Simulation summary

[DFT-PBE] ordered Sn0.5Ge0.5 in C2/m, monoclinic, (100) surface, d_slab = 10.7 Å: work function = 4.18 eV
[r2SCAN+rVV10] BaIn4, slab cut parallel to the (100) plane, ~7 Å thick, outermost In replaced by Li: work function = 2.88 eV
[DFT-PBE] fcc rhodium, (311) surface, d_slab = 4.6 Å: work function = 5.09 eV; vs observed: Rh (Fm-3m): work function 4.98 eV (thermionic)
[DFT-PBE] MoFe2B4, slab cut parallel to the (001) plane, ~12 Å thick, outermost Fe replaced by Os: work function = 5.19 eV
[DFT-r2SCAN] HfVS4 in C2/m, monoclinic, 2D sheet, number of layers: 2: work function = 6.15 eV
[DFT-PBE] zirconium disulfide (ZrS2), substitutional As on the S site in a sheet, +1% in-plane biaxial strain, 7.14% As doping: work function = 6.21 eV
[WC] HfZr2N3 in P-3m1, trigonal, (10-10) surface, d_slab = 8.3 Å: work function = 3.35 eV
[DFT-PBEsol] B2 CoFe, (110) surface, d_slab = 10.0 Å: work function = 4.93 eV
[DFT-PBEsol] CdO in Fm-3m, (001) surface, 14.1 Å film (remark: doubtful): work function = 4.94 eV
[DFT-r2SCAN] MnFe2Co in Imm2, orthorhombic, (010) surface, d_slab = 6.0 Å: work function = 4.76 eV
[DFT-PBE] HfTa2Mo2C5 in C2/m, (110) surface, 11.9 Å film: work function = 4.02 eV
[DFT-r2SCAN] ordered W0.6Mo0.4 in Fmmm, orthorhombic, (010) surface, d_slab = 4.5 Å: work function = 4.56 eV
[DFT-PBE] Hf3CN2 in P-3m1, trigonal, (10-10) surface, d_slab = 11.2 Å: work function = 3.76 eV
[DFT (LDA)] LaNi2Si in R-3m, (11-20) surface, 4.0 Å film: work function = 3.99 eV
[DFT-PBE] TiSTe, neutral Ti-on-Te antisite in a sheet, under +1% of biaxial strain in its plane, 36-atom cell (remark: doubtful): work function = 5.04 eV
[DFT-PBEsol] PtNi2 in P2_1/m, monoclinic, (010) surface, d_slab = 6.7 Å: work function = 4.44 eV